* Mg3S2Se (P-3m1, No. 164), phosphorus-for-selenium substitution, on 1 of 4 sublattice sites: LDA (remark: doubtful: the moment doesn't fit the electron count, so bands are partly filled on this k-mesh) M_tot per cell 0.556 Bohr magnetons, largest atomic spin magnetic moment 0.145 Bohr magnetons
* CaS (I4/mmm), neutral H interstitial, under -1.5% of biaxial strain in the (001) plane, 32-atom cell, Ca-rich: PBEsol (remark: doubtful: it includes the strain energy of another functional's geometry) ΔEf 1.85 eV
* Co2NiSi6 (I4/mmm), (101) surface, 7.4 Å film: PBE theoretical band gap 0.00 eV
* NaSi2 (P4_132, No. 213), (001) facet, d_slab = 4.8 Å: PBEsol E_surf 0.68 J m-2